Computed values

[r²SCAN with HSE06 band edges] CaGe(BO3)2 [R-3, rhombohedral], Ge_B center, in the growth that favours it most: E_form (E_F at midgap) = 1.11 eV
[r²SCAN with HSE06 band edges] sphalerite ZnSe, Hf_Zn center, in the growth that favours it most (remark: further charges may be stable): E_form (E_F at midgap) = 1.32 eV
[r²SCAN+rVV10 with HSE06 band edges] KSb [P21/c, monoclinic], Va_K center, site 4e at 0.24 0.67 0.53, in the growth that favours it most (remark: further charges may be stable): E_form (E_F at midgap) = 0.50 eV
[r²SCAN with HSE06 band edges] La2Ti2SiO9 [C2/m, monoclinic], P_Si center, in the growth that favours it most (remark: further charges may be stable): E_form (E_F at midgap) = -1.32 eV
[r²SCAN with HSE06 band edges] Ag2HgSiS4 [Pmn21], Al on Si's site, in the growth that favours it most (remark: further charges may be stable): E_form (E_F at midgap) = 0.30 eV
[r²SCAN with HSE06 band edges] SrGa2Si2O8 [P21/c], Li on Sr's site, in the growth that favours it most (remark: further charges may be stable): E_form (E_F at midgap) = 1.39 eV
[r²SCAN with HSE06 band edges] Mg3BN3 [P63/mmc, hexagonal], Li_Mg center, site 4f at 1/3 2/3 0.12, in the growth that favours it most (remark: further charges may be stable): E_form (E_F at midgap) = 1.23 eV
[r²SCAN+rVV10 with HSE06 band edges] matlockite-type BiOCl, F_O center, in the growth that favours it most: E_form (E_F at midgap) = -0.74 eV
[r²SCAN with HSE06 band edges] CuGa2AsSe2 [I-4m2, tetragonal], Mg_Ga center, in the growth that favours it most: E_form (E_F at midgap) = 0.79 eV
[r²SCAN with HSE06 band edges] ZnBe2S3 [Fdd2, orthorhombic], Pm_Zn center, in the growth that favours it most (remark: further charges may be stable): E_form (E_F at midgap) = 2.45 eV
[r²SCAN with HSE06 band edges] YP5O14 [C2/c, monoclinic], O_i center, in the growth that favours it most: E_form (E_F at midgap) = 1.37 eV
[r²SCAN with HSE06 band edges] IrSiS [P21/c, monoclinic], Br_S center, in the growth that favours it most (remark: further charges may be stable): E_form (E_F at midgap) = 2.02 eV